First-principles data

aluminum on the silicon site in an amorphous HfO2/amorphous SiO2 stack between TiN(001) electrodes with 1.7 excess oxygen atoms per nm², 9.9 Å from the electrode's outer plane at interface 2 (with the amorphous SiO2) and 0.9 Å from the boundary between the oxides, in the amorphous SiO2, at a site bonded to 4 O, 8.6×10¹³ per cm² by HSE06 hybrid DFT (remark: one site in one model) -> charge state at the electrode Fermi level -1 e, electrons donated by the defect to the electrode (Bader) -0.40, shortest interatomic distance from the Al atom to a bonded neighbor, O 1.710 Å, aluminum Bader charge 2.58 e
Al on Hf's site in a stack of monoclinic HfO2(010) between TiN(001) electrodes with 7.5 more O per nm², 8.5 Å from the electrode's outer plane at interface 1, in the monoclinic HfO2, at a site bonded to 7 O, 9.4×10¹³ per cm² by HSE06 hybrid DFT (remark: one site in one model) -> charge state at the electrode Fermi level -1 e, electrons donated by the defect to the electrode (Bader) -0.39, shortest interatomic distance from the Al atom to a bonded neighbor, O 1.870 Å, aluminum Bader charge 2.59 e